Calculated properties

At the HSE06 on HSE06+D3(BJ) geometries level, an added F atom (bonded to 1 Al at 1.66 Å; 0.8 Å into the amorphous Al2O3 from the interface) at an O dangling bond (backed by one Al) with F in place of the O (charge 0; 0.8 Å into the amorphous Al2O3 from the interface) in a stack of single-layer MoS$_{2}$ with an amorphous Al$_{2}$O$_{3}$ overlayer (remark: one small model of the interface) shows a ground-state IAO charge of F of -0.60 e. According to HSE06, an added F atom (bonded to 1 C at 1.43 Å; 0.6 Å into the amorphous SiO2 from the interface at the C face (000-1) of 4H-SiC) at a C dangling bond (backed by three Si) with added F (charge -2; 0.1 Å into the 4H-SiC from the interface at the C face (000-1) of 4H-SiC) in a stack of polar-face SiO$_{2}$/4H-SiC interface model 3 (remark: one small model of the interface) has a ground-state IAO charge of F of -0.32 e.